Calculated properties

CoAl (cobalt aluminide) in Pm-3m, Br interstitial, energetically preferred site, Br with 4 Co and 2 Al neighbors, HBr as the Br source, H2 released by r²SCAN+rVV10 on rescaled r²SCAN geometries (remark: not checked against measurements; run without spin, though r2SCAN would give the crystal moments; the small cell strains the interstitial, raising its energy) => solution energy E_sol excluding zero-point energy 10.93 eV, E_sol incl. r2SCAN ZPE 10.96 eV
(Ca, Si) co-doped layered hexagonal Al0.67Sc0.33N with 2.08% Ca and 2.08% Si on the cation sites, layers held flat, σ = 0, single SQS configuration, Al30Sc16SiCaN48 by r²SCAN (remark: not checked against measurements) => ΔE vs. wurtzite (B4) 93.4 meV per formula unit
gas-phase dissociative electron attachment e⁻ + AsMe2(OSiMe3) → AsMe(OSiMe3) + CH3⁻ by r²SCAN-D4//ωB97X-D3(BJ) (remark: not checked against measurements) => 0 K thermochemical threshold energy 2.62 eV
gas-phase ligand-exchange reaction RhF6 + Zn(C2H5)2 → Rh(C2H5)F5 + Zn(C2H5)F by ωB97X-D3(BJ) => bond length r(Rh–F) (reactant 1, reacting bond) 1.81 Å, Mayer bond order of the reacting Rh-F bond in the first reactant 0.90, Rh partial charge in the first reactant (Hirshfeld scheme) 1.05 e, Zn–C interatomic distance for the bond undergoing reaction in the second reactant 1.96 Å, Mayer bond order of the second reactant's reacting zinc–carbon bond 0.97, charge on the zinc centre in the second reactant by Hirshfeld partitioning 0.48 e
amorphous Al2O3 film on amorphous In3GaZn2O8, added N atom (bonded to 1 Al at 1.80 Å, 1 Ga at 1.91 Å and 1 In at 2.10 Å; 0.1 Å into the amorphous In3GaZn2O8 from the interface) at an O vacancy with added N (charge -1; 0.1 Å into the amorphous In3GaZn2O8 from the interface) in a stack by HSE (remark: one small model of the interface) => ground-state IAO charge of N -1.04 e
gas-phase dissociative ionization e⁻ + CH2NMe2 → NMe2⁺ (rearranged) + CH2 + 2 e⁻, parent molecule: dimethylaminomethyl radical by CCSD(T)//ωB97X-D3(BJ) (remark: not checked against measurements) => 0 K thermochemical threshold energy 9.81 eV
amorphous gallium-zinc oxide (1:1 Ga:Zn), O atom (bonded to 2 Ga and 1 Zn at 1.81 to 1.93 Å), quenched, defect-free, sample ID 5 by r²SCAN with semicore states (remark: such values missed their lab check; a learned potential made the glass) => electric quadrupole coupling constant C_Q of the O-17 nucleus 5.54 MHz
thermal ALD of NiAl on Al-terminated NiAl(100) using Ni(Me-amd)2 followed by Al(CH3)2Cl and then H2, doses: 10 Pa for 2 s then 100 Pa for 10 s then 100 Pa for 10 s, with 5 s purges, Me-amd: N,N'-dimethylacetamidinate by a mean-field microkinetic model on optB88-vdW//rev-vdW-DF2 (worse than guessing on published processes) (remark: this model missed its lab check; growth from the precursor alone may be false; the precursor already loosens a ligand as it lands; the model has no sink for the precursor's carbon, so any that stays limits growth; growth, off the film's composition, with solid AlN favoured; the co-reactant alone keeps depositing its own metal; not yet steady) => net Al atom uptake per ALD cycle at 400 °C 6.1 atoms/nm², net Ni atom uptake per ALD cycle at 400 °C 0.66 atoms/nm²
α-aluminum oxide, Ni interstitial, defect charge q = 0, n_def = 1 × 10^20 cm^-3, orientation-averaged by HSE06 (partly with r²SCAN force constants) + T-matrix and Boltzmann transport (remark: the same calculation in r2SCAN missed its lab check) => κ_lat at 300 K with defect-induced IFC changes alone (defect mass set to zero) 26.2 W/(m·K)
W2N (ditungsten nitride) in I41/amd, unsupported (100) film with a thickness of 0.64 nm, made, conduction along [001] at 300 K, 3 atomic planes thick by PBEsol + non-self-consistent spin-orbit coupling on rescaled r²SCAN geometries (remark: not checked against measurements) => ballistic conductance normalised to width 4.02 G₀/nm, area-specific ballistic conductance G_bal/A 0.486 ×10¹⁵ S/m², ballistic conductance per unit area normalised by its bulk value 0.687, σ/σ_bulk (same constant τ) 0.377
reaction Ti(Cp)* → Ti(cyclo[CCHCHCHCH])* + H* on Si/Ti-terminated Ti5Si3(0001) by harmonic transition-state theory on RPBE//rev-vdW-DF2 (remark: the program warned about an electronic state) => log10 of the site-normalized backward rate constant in s⁻¹ at unit coverages, 300 °C 2.4
MFM capacitor at 0 V (ferroelectric: Pca21 Hf0.5Zr0.5O2 (111), both electrodes: Pt (111)), 6 cation planes thick, ordered alloy, fcc Pt strained to fit the film, abrupt single-domain model, polarization counted from cubic fluorite, with 1/2 O added and 1/2 H added for each outermost cation at its top interface, polarized toward the top interface by TASK on r²SCAN+rVV10 geometries (remark: not checked against measurements; an electrode reconstructed; an electrode reconstructed in the reference capacitor) => top-contact Schottky barrier for electrons minus that of the stoichiometric contact 0.40 eV
V atom occupying an Ta site in amorphous Cu50Ta50, average over sites by r²SCAN (remark: this method missed its lab check; a learned potential made the glass; only 2 sites gave a value; sites were chosen for an easy hop of the host's atom) => Ea(vacancy hop) − Ea(Ta self-hop), from barrier difference minus vacancy binding 0.18 eV
AlGa3P4 in P-43m, Cu on the Ga site, chemically ordered alloy by r²SCAN => shortest Cu–P bond length, q = -1 2.30 Å, off-center displacement of Cu (charge state -1) 0.00 Å, shortest Cu–P bond length, q = -2 2.28 Å, off-center displacement of Cu (charge state -2) 0.01 Å
gaseous Cr(OAc)3, name: tris(acetato)chromium by G0W0@ωB97X-D3(BJ)//ωB97X-D3(BJ) (remark: not checked against measurements) => electron binding energy of occupied level 7, numbered downward from the highest with degenerate levels taken together 12.2 eV, electron binding energy of occupied level 8, numbered downward from the highest with degenerate levels taken together 12.8 eV, electron binding energy of occupied level 9, numbered downward from the highest with degenerate levels taken together 12.8 eV, electron binding energy of occupied level 10, numbered downward from the highest with degenerate levels taken together 13.8 eV, electron binding energy of occupied level 11, numbered downward from the highest with degenerate levels taken together 14.2 eV, electron binding energy of occupied level 12, numbered downward from the highest with degenerate levels taken together 14.3 eV
clean (-111)-oriented slab of monoclinic HfO2, etch step *HfCl + HCl(g) → *HfCl-Cl + H (on 1 O), where Cl is shared with Hf (HCl splitting its H-Cl bond; once the site has reacted with 1 HCl), surface area of 1.31 nm² per cell by HSE06-D3(BJ)//r²SCAN+rVV10 (remark: not checked against measurements; other bonds change too; the product isn't quite the equation's) => reaction energy from the separated reactants to the product -1.05 eV
HfSiO4 (hafnium orthosilicate) in I41/amd, complex formed by a Si-on-Hf antisite and La on the Hf site, charge -2, spin 1/2, about C1 symmetry, nucleus: Si with 3 O at 1.71 to 1.77 Å, part of the defect and with the most spin by HSE (remark: the isotropic part lacks core polarization) => ²⁹Si HFC Axx (principal value of smallest magnitude) -2425 MHz, middle principal silicon-29 HFC value by magnitude -2426 MHz, largest-magnitude principal value of the ²⁹Si hyperfine tensor -2580 MHz
clean anatase TiO2(101), surface Ti atom (bonded to 5 O; 4.5 Å below the adsorbate-free surface's top heavy atom) beside reacted XeF2 (split into Xe (with no bond to the surface) and 2 × F (on Ti)), at a coverage of 0.86/nm² by r²SCAN on r²SCAN+rVV10 geometries (remark: other products may be lower) => ground-state partial charge on Ti from Bader analysis 2.28 e, Bader atomic charge q(Ti) in the core-hole final state, hole charge counted 2.07 e
In-Ga-Zn oxide (amorphous, 1:1:2 metal atomic ratio), O atom (bonded to 2 In and 2 Zn; 3.68 Å from the defect) at interstitial H (charge -1; as a hydroxyl; nearest metals Zn at 2.2 Å, In at 2.4 Å, Zn at 2.4 Å, Zn at 2.7 Å and Zn at 3.0 Å) by r²SCAN (remark: not checked against measurements; a learned potential made the glass; it may ionize in a larger cell; metals trap two of the electrons, and in HSE06 such forms are almost never as stable as charge +1; without the cell's charged background, about 0.2 eV higher per unit of positive charge; with the core hole its sign may differ) => O 1s binding energy shift without final-state effects, relative to the O average in the defect-free film 0.10 eV, initial-state O 1s core-level binding energy shift relative to the same atom in the defect-free structure -0.21 eV
clean Cu(111) surface, N atom (in NH; bonded to H, and to 3 Cu of the surface) of the adsorbed product of the step NH2* → NH* + H* (earlier: NH2 is adsorbed alone), at a coverage of 1.14/nm² by r²SCAN ΔSCF on r²SCAN+rVV10 geometries (remark: the product may have lower forms) => binding energy of the N 1s photoemission line (zero at the Fermi level, calibrated using one measured line) 396.31 eV
the reaction CH2CNH* → CH2CN* + H* on Ni/Si-terminated NiSi(010) (axes b < a < c) by rev-vdW-DF2 => nitrogen-hydrogen distance in the activated complex (bond being broken) 1.50 Å, magnitude of the TS imaginary frequency with the slab atoms held fixed 1053 1/cm, transition-state net Bader charge of the adsorbate -1.78 e, ΔE_ZPE‡ for the forward reaction -0.20 eV
sinoite (disilicon dinitride oxide), complex formed by an O-on-N antisite and a N-on-O antisite, defect charge -1, electron spin 1/2, point symmetry ~C1 by HSE (remark: this charge is never the stable one) => summed spin population Σρ(N) 0.21 electrons, summed spin population Σρ(O) 0.13 electrons, summed spin population Σρ(Si) 0.65 electrons
α-cristobalite SiO2(101) with 4.9 single silanols per nm², band of the Si-O stretch of OH bonded to Si (mixed with the motion of the slab's own bonds; bend of OH bonded to Si; 5 modes per cell) at the reacting site before the step Hf-O-H* + TiCl4 → Hf-O-TiCl3* + HCl (earlier: HfCl4 binds at O-H and loses Cl as HCl, then H2O replaces the grafted group's Cl with OH, releasing HCl (three times)), 1.6 nm² cell by rev-vdW-DF2 => average length of the stretching bonds 1.634 Å
fragmentation of adsorbed Si3H8 into adsorbed SiH3SiHSiH3 and one hydrogen adatom on the Si-terminated (111) face of C54 TiSi2 precovered with iodine at an areal density of 5.9 atoms/nm², in-plane cell area 1.36 nm² by optB88-vdW//rev-vdW-DF2 (remark: not checked against measurements; it may split as it lands; the surface itself rearranges; the layer rearranges into a higher form than its reference, and a lower one may exist; the layer has a lower arrangement that the search missed) => ΔrE for separately adsorbed species 0.28 eV
one Cl atom replacing one O atom in amorphous In-Ga oxide (In:Ga atomic ratio 1:5), O site originally coordinated by three Ga at 1.91, 2.06 and 2.07 Å and one In at 2.33 Å by r²SCAN (remark: a learned potential made the glass; not checked against measurements; one site in one model; includes a lasting rearrangement of the glass) => Fermi level, counted upwards from the conduction band minimum, at which the ion takes two electrons and parts into a neutral O vacancy and a distant ion (charge +1) 0.82 eV
the reaction IrCl(CO)3* → IrCl(CO)2* + CO* on Ir(111) precovered with 5.8 NH per nm², 1.03 nm² cell by RPBE//rev-vdW-DF2 (remark: the layer rearranges into a higher form than its reference, and a lower one may exist) => transition-state energy relative to the gas-phase reactant -0.39 eV, transition-state destabilization relative to the clean surface, both energies referenced to the gas (positive = less stable) 1.14 eV
neutral complex [Ga(C10H13N2O8)(H2O)] in water, octahedral, singlet, ligand bound by 2 amine N and 3 carboxyl O, protonated at carboxyl O; ligand, in any protonation state: ethylenediaminetetraacetate by ωB97M-V/SMD//B3LYP-D4 with 12 explicit outer waters => total outer-water charge (IAO) -0.10 e
outward diffusion of S at the Si-terminated ZrSi2(021) surface, axes c < a < b, 1.6 S atoms/nm², from its most stable site up to 2.58 Å deep to that on the surface by rev-vdW-DF2 (remark: not checked against measurements; metastable, as a structure with a displaced host atom lies over 1 eV lower) => overall energy barrier without zero-point correction 0.24 eV, zero-point energy correction to the barrier -0.02 eV, rate prefactor ν at 300 °C 5.2e+12 s⁻¹
gas-phase ligand-exchange reaction IrCl3 + SiH(CH3)3 → IrHCl2 + SiCl(CH3)3 by r²SCAN-D4//ωB97X-D3(BJ) (remark: not checked against measurements; strong spin-orbit coupling is left out) => ΔrH(298 K) -132.1 kJ mol⁻¹
Cl/Si(111) (initially one Cl atop each surface Si) with 5.2 × 10¹⁴ cm⁻² of the Cl replaced by F, recoil ejection of SiF from the surface, surface-normal impulse toward the vacuum on all of SiF, linked to the slab by 3 Si–Si bonds, its Si located 2.06 Å below the uppermost atom, 1.15 nm² cell at 0 K by r²SCAN molecular dynamics (remark: this method missed its lab check on differences between elements' cohesive energies; the threshold for a recoil of one of its atoms alone could be quite different) => recoil ejection threshold 7.34 eV, ratio of threshold recoil energy to frozen-atom removal energy 1.20
Hf(NH2)I4* → HfI4* + NH2* on Hf/N-terminated HfN(100) by harmonic transition-state theory on RPBE//rev-vdW-DF2 => log10 of the forward rate constant in s⁻¹ at 200 °C 1.3, log10 of the forward rate constant in s⁻¹ at 300 °C 3.3, log10 of the forward rate constant in s⁻¹ at 400 °C 4.7, log10 of the site-normalized backward rate constant in s⁻¹ at unit coverages, 300 °C 4.9
AlGa7As8 in F-43m, Ag on the Al site, chemically ordered alloy by r²SCAN with HSE06 band edges + a polaron self-interaction correction (remark: spin-orbit coupling matters here, and is left out; less sure for a partly filled d or f shell; may be too deep) => trap level Et − Ev (2-/-) 0.93 eV, trap depth Ec − Et (2-/-) 0.56 eV